compound, symmetry, theory, mean Pb-site bond distance (CN = 12) [Å]
Pb3Sn, "C2/m, No. 12", DFT-PBEsol, 3.470